At the DFT (PBEsol) level, NiScBC (P4/nmm) (wavelength: 633, thickness: 10) shows a yellowness b* of 0.0, a chroma C* of 0.0, a share of sunlight that a flat surface absorbs of 47 %, a transmittance of daylight through a film 10 nm thick of 24 %, a width of the hyperbolic range of photon energy of 0.00 eV and a contrast of the reflectance between polarisations at 633 nm of 11 points.

According to DFT (r2SCAN), B3 BeSe has a lattice thermal conductivity along a at 300 K by the Boltzmann equation in r2SCAN of 100.19 W/(m K), a lattice thermal conductivity along b at 300 K by the Boltzmann equation in r2SCAN of 100.19 W/(m K), a lattice thermal conductivity along c at 300 K by the Boltzmann equation in r2SCAN of 100.19 W/(m K), a free path beyond which half of the heat is carried at 300 K by the Boltzmann equation in r2SCAN of 124.2 nm, a mean lattice thermal conductivity with one isotope of each element at 300 K by the Boltzmann equation in r2SCAN of 239.99 W/(m K) and a share of the heat-carrying phonons' scattering that is by four-phonon collisions at 300 K by the Boltzmann equation in r2SCAN of 8.0 %.

At the DFT (PBEsol) level, SrGeTeO6 (P312) shows a shear modulus of 53 GPa and a Young's modulus of 136 GPa.

According to DFT (r2SCAN), neodymium platinum germanide (NdPtGe) (I41md) has a density of 10.29 g/cm³, an energy above competing phases of 10 meV/atom and a states at Fermi level of 0.62 per eV per atom.

At the r²SCAN with the coupling to phonons level, molybdenum aluminum silicide (MoAlSi) (P3212) shows a Sommerfeld coefficient γ in r2SCAN, with any correction for spin-orbit coupling of 5.79 mJ/(mol K²).

At the DFT (r2SCAN) level, antiperovskite AlY3C(221) shows a surface energy of 1.51 J/m².

According to hybrid DFT (HSE06), cesium sodium niobium selenide (Cs2NaNbSe4) (Fddd) has a computed least direct gap of 2.79 eV.

At the DFT (r2SCAN) level, the (105) facet of lanthanum niobium germanide (LaNb2Ge2) (I4/mmm) shows a work function of 3.27 eV.

According to r²SCAN+rVV10, CdBeGe2As4 (I-42m) (remark: without scattering by electrons) has a lattice thermal conductivity along a at 300 K by the Boltzmann equation in r2SCAN of 17.55 W/(m K), a lattice thermal conductivity along b at 300 K by the Boltzmann equation in r2SCAN of 17.55 W/(m K), a lattice thermal conductivity along c at 300 K by the Boltzmann equation in r2SCAN of 12.64 W/(m K), a mean lattice thermal conductivity with one isotope of each element at 300 K by the Boltzmann equation in r2SCAN of 16.49 W/(m K) and a lattice thermal conductivity in its best direction at 300 K by the Boltzmann equation in r2SCAN of 17.55 W/(m K).

At the r²SCAN, with independent particles level, intermetallic TaZnAl (Amm2) shows a film's extinction coefficient k at 365 nm of 2.53 and a film's refractive index n at 365 nm of 2.78.

According to DFT (r2SCAN), Ba6PdPt (P-31c) has a formation energy of -0.45 eV per atom.

According to DFT (r2SCAN), intermetallic Sm2RhCu(101) (P21/m) has a work function of 2.87 eV.